Computed values

According to MACE-MPA-0 (machine-learned potential), Ca4AsPO in I4mm (1 + 1 superlattice) has a Hill-averaged shear modulus G_H of 37.84 GPa, an E_Hill of 93.02 GPa, a Γ-point frequency of the computational cell's topmost phonon branch of 420.7 cm⁻¹, a polycrystalline Poisson's ratio ν (Hill average) of 0.229, a longitudinal sound speed in the polycrystalline material of 6.057 km/s and a transverse elastic wave velocity in the polycrystal of 3.590 km/s.
According to DFT (LDA), V2NbCN2 in Amm2 has a calculated band gap E_g of 0.00 eV.
According to hybrid DFT (HSE06), a 2D sheet of Sb₂Se₂Te has a calculated min. direct gap of 1.274 eV.
At the DFT (r2SCAN) level, Zr₂S₃Te in No. 5 shows a conduction-band effective mass of 0.93 m_0.
According to PBE+D3(BJ), VSnS₄ in No. 164 has a formation enthalpy of -0.67 eV per atom.
At the rev-vdW-DF2 level, a 2D sheet of BN (parallel-stacked bilayer, N on top of B) (remark: doubtful) shows an ionization energy of 5.90 eV.
According to DFT (LDA), a 2D sheet of NbNBr (double layer, interlayer rotation 180°, Br–Br eclipsed across the interface) has a N(E) within ~0.2 eV of E_F of 1.248 states/eV per atom.
At the MACE-MPA-0 (machine-learned potential) level, NiPt₂ in No. 225 shows a formation enthalpy of 0.22 eV per atom.
At the hybrid DFT (HSE06) level, a 2D sheet of Ge₂SbBiSe₅ (parallel-stacked bilayer, Se on top of Sb) (remark: doubtful) shows an ionization energy of 5.39 eV.
At the DFT (PBE) level, Zr2TaTiSi4 in Pm (2 + 2 superlattice) (remark: doubtful: it includes the strain energy of another functional's geometry) shows a formation enthalpy of -0.76 eV per atom.
According to DFT (r2SCAN), Ta₄GeSi₇ in No. 44 has a N(E) within ~0.4 eV of E_F of 0.265 states/eV per atom.
At the rev-vdW-DF2 level, HfZrS2SeTe in Cm (1 + 1 superlattice) shows an atomic volume of 25.0 A^3/atom.
According to DFT (r2SCAN), Ta2Nb4C3N3 in Pm (1 + 1 superlattice) has a N(E) within ~0.4 eV of E_F of 0.513 states/eV per atom.
At the PW91 level, Cd₂TeSe in No. 123 (superlattice period 1 + 1) (remark: doubtful) shows a N(E) within ~0.4 eV of E_F of 0.276 states/eV per atom.
At the r2SCAN+rVV10 level, a 2D sheet of C (bilayer, 0° twist, C atop C) shows an interlayer binding energy E_b of the two sheets of 0.257 J m-2.
At the r2SCAN+rVV10 level, MoTeSe in No. 160 shows a conduction-band effective mass of 0.53 m_0.
At the CHGNet 0.3.0 (machine-learned potential) level, VTaO4 in I-4m2 shows a Hill-averaged shear modulus G_H of 37.69 GPa, an E_Hill of 103.8 GPa, a c11 of 297.1 GPa, a c12 of 132.9 GPa, a c13 of 91.49 GPa and a c33 of 143.8 GPa.
According to DFT (PBEsol), Pb₂CSn in No. 156 (remark: doubtful: it includes the strain energy of another functional's geometry) has a formation enthalpy of 0.78 eV per atom.
At the DFT (PBE) level, WAs in No. 186 shows a lattice constant a of 3.023 Å, a unit-cell edge length c of 8.856 Å, a calculated density of 12.26 g/cm3, an average nearest-neighbor distance of 2.557 Å and an average distance between W and its 4 nearest neighbours of 2.557 Å.
At the DFT (PBE) level, RhPt in No. 129 (superlattice period 2 + 2) shows a ρλ product along [001] of 5.768 10⁻¹⁶ Ω m².
According to revTPSS, HgZnS₂ in No. 156 has a conduction-band effective mass of 0.09 m_0.
At the DFT (PBE) level, In₂MgZnSi₂N₆ in No. 1 (superlattice period 1 + 1) (remark: doubtful: it includes the strain energy of another functional's geometry) shows a formation enthalpy of -0.58 eV per atom.
According to LAK, LiSc in No. 129 (superlattice period 2 + 2) has a N(E) within ~0.4 eV of E_F of 1.145 states/eV per atom.
At the PET-OMat-S (machine-learned potential) level, Al₃Ga₃As₂Sb₄ in No. 7 (superlattice period 2 + 2) shows a formation enthalpy of -0.20 eV per atom.